Computed values

crystal & symmetry & case & measured & method & result \\
\hline
FeGa3 & P42/mnm & -1.5% uniaxial strain along [100] & - & DFT-r2SCAN & mh* (harmonic average over directions) 1.064 m_0; energy relative to the unstrained structure 1.997 meV per atom; stress along the uniaxial loading direction (positive for tension) -2.617 GPa \\
LiI & P63/mmc & - & LiI (Fm-3m): formation enthalpy -270.41 kJ/mol (298.15 K) & PBEsol+D3(BJ) & enthalpy of formation -1.6 eV atom⁻¹ \\